We ran SevenNet-l3i5 (machine-learned potential) on Li2ScAlO4 (space group R-3m) and found that its enthalpy of formation is -2.63 eV atom⁻¹.

We ran LDA on tetragonal Sr4TeSe3 (space group I4/mmm) and found that its hole effective mass mh* harmonically averaged over directions is 0.378 m_e.

We ran optPBE-vdW on alpha-PbO2 (-0.8% uniaxial strain along [001]) and found that its calculated energy gap is 0.00 eV. In the lab, unstrained PbO2 (β, P42/mnm) shows an optical gap of 1.7 eV.

We ran HSE06 on rhombohedral Rb2Au6SnGe (space group R3m) and found that its calculated minimum direct band gap is 0.300 eV.

We ran r²SCAN on tetragonal MgInSnSb (space group P4mm) and found that its electronic DOS in a window of about ±0.2 eV centered on the Fermi energy is 0.343 states/eV per atom and its avg. Fermi velocity vF is 9.573 10⁵ m/s.

We ran HSE12 on rhombohedral Ru3Cu2 (space group R-3m) and found that its calculated energy gap is 0.00 eV.

When hexagonal ZnAl2B6 (space group P6/mmm) (P6/mmm order with 42% unlike pairs) is calculated with r²SCAN, the electronic DOS in a window of about ±0.4 eV centered on the Fermi energy is 0.103 states/eV per atom and the total energy with respect to the P6/mmm configuration with 50% unlike-atom pairs is -4.417 meV/atom.

We ran B3PW91 on triclinic PtS2Cl6 (space group P-1) (at 2 GPa) and found that its calculated minimum direct band gap is 3.381 eV.

We ran r²SCAN on tetragonal CoPd3Ni4 (space group I4/mmm) and found that its electronic DOS in a window of about ±0.2 eV centered on the Fermi energy is 1.026 states/eV per atom, its spin polarisation of the electronic states near the Fermi level is -74.77 %, its shear modulus (VRH average) is 78.13 GPa, its polycrystalline Young's modulus (Hill) is 207.0 GPa, its C11 is 275.5 GPa and its C12 is 144.8 GPa.

We ran r2SCAN+D4 on tetragonal BaLa5Se8 (space group I-4) (on the lattice of BaLa5S8) and found that its calculated energy gap is 0.00 eV.

We ran r²SCAN on cubic LaNi4Ag (space group F-43m) (on the lattice of LaPt4Ag) and found that its average nearest-neighbor distance is 2.782 Å and its average distance from the Ni site to its 6 nearest neighbors is 2.700 Å.

When tetragonal ScMnRh2 (space group P4/mmm) is calculated with GGA-PBEsol, the lowest zone-centre optic mode frequency (negative when imaginary) is 122.5 cm^-1.